Within r2SCAN ΔSCF on r2SCAN+rVV10 geometries, a Zr atom (in C4H11N2Zr; bonded to 2 N and C, and to 2 O of the surface) of the adsorbed product of the step O-Zr(NMe2)3* → O-Zr(NMe2)(NMeCH2)* + HNMe2 (earlier: Zr(NMe2)4 binds at O-H and loses NMe2 as HNMe2) on hydroxylated monoclinic ZrO2(-111) surface (4.5 bridging OH/nm²) (adsorbate coverage of 0.75 per nm²) (remark: its lab check passed, but had no case like this; its calibration, in a metal, may not carry over; the product may have lower forms; less sure for a transition metal in a compound) is found to have an EB(Zr 3d5/2) (adsorbate-free surface E_vac = 0, calibrated to one experimental line) of 185.01 eV.
A Zr atom (bonded to 4 Cl, and to 2 As and Ga of the surface) of intact adsorbed ZrCl4 on clean GaAs(110) (adsorbate coverage of 0.74 per nm²) was studied in HSE06 ΔSCF on r2SCAN+rVV10 geometries (remark: its lab check passed, but had no case like this; its calibration, in a metal, may not carry over; less sure, as electrons probably drifted into a level that the hole pulls down; less sure for a transition metal in a compound), where its EB(Zr 3d5/2) (adsorbate-free surface E_vac = 0, calibrated to one experimental line) equals 187.07 eV.
Within r2SCAN ΔSCF on r2SCAN+rVV10 geometries, a Zr atom (in C6H16N2Zr; bonded to 2 N, and to 3 O of the surface) of the adsorbed product of the step O-H* + O-Zr(NEtMe)3* → (O)2Zr(NEtMe)2* + HNEtMe (earlier: Zr(NEtMe)4 binds at O-H and loses NEtMe as HNEtMe) on hydroxyl-covered hexagonal La2O3(0001) bearing 10.0 OH groups per square nanometer (adsorbate coverage of 0.83 per nm²) (remark: its lab check passed, but had no case like this; one of several forms of this termination; the surface is metastable, as it has a lower form; its calibration, in a metal, may not carry over; the product may have lower forms; a little less sure, as it converged slowly; less sure for a transition metal in a compound) is found to have an EB(Zr 3d5/2) (adsorbate-free surface E_vac = 0, calibrated to one experimental line) of 183.70 eV.
A Zr atom (bonded to 4 Cl, and to 2 F of the surface) of intact adsorbed ZrCl4 on AlN(0001) with 75% F coverage relative to the top-layer Al sites (adsorbate coverage of 1.00 per nm²) was studied in r2SCAN ΔSCF on r2SCAN+rVV10 geometries (remark: its lab check passed, but had no case like this; the slab has an unscreened polarization field; the slab's own field lowers the top's lines by roughly 0.55 eV against the substrate's; its calibration, in a metal, may not carry over; a bond of the surface opens; less sure for a transition metal in a compound), where its EB(Zr 3d5/2) (adsorbate-free surface E_vac = 0, calibrated to one experimental line) equals 189.20 eV.
Within PBEsol ΔSCF on r2SCAN+rVV10 geometries, a Zr atom (bonded to 4 N, and to 2 O of the surface) of intact adsorbed Zr(NMe2)4 on clean m-HfO2(-111) (adsorbate coverage of 0.76 per nm²) (remark: its lab check passed, but had no case like this; its calibration, in a metal, may not carry over; less sure for a transition metal in a compound) is found to have an EB(Zr 3d5/2) (adsorbate-free surface E_vac = 0, calibrated to one experimental line) of 185.49 eV.